Calculated properties

| Formula | Symmetry | System | Method | Formation energy per atom [eV/atom] | experimental value |
|---|---|---|---|---|---|
| SrC3 | C2/m | - | r2SCAN+rVV10 | -0.1 | - |
| CuMnFeO4 | P4122 | - | PBE0 | -1.5 | - |
| Au3F8 | P21/c | - | r2SCAN+rVV10 | -1.1 | - |
| BaMo2O7 | P2_1/c, #14 | - | DFT (r2SCAN) | -2.5 | - |
| CuAuGe | I-4m2 | - | DFT (r2SCAN) | 0.0 | - |
| Sc4Se5 | C2/m, #12 | - | r2SCAN+rVV10 | -1.9 | - |
| LaZnS3 | P2_1/c, #14 | without spin polarization | r2SCAN+rVV10 | -1.6 | - |
| SrInO2(NO2) | P4bm, #100 | - | DFT (r2SCAN) | -1.5 | - |
| beta-ZnP2 | - | - | LAK | -0.4 | ZnP2 (phase not stated): formation enthalpy -101.7 kJ/mol (298 K) |
| Li2Zn3P2H2 | P-3m1, #164 | - | DFT (r2SCAN) | -0.4 | - |
| Sc2MoN4 | R3m, #160 | - | DFT (r2SCAN) | -1.3 | - |
| La2Yb2Te5 | I4/mmm, #139 | - | r2SCAN+rVV10 | -1.6 | - |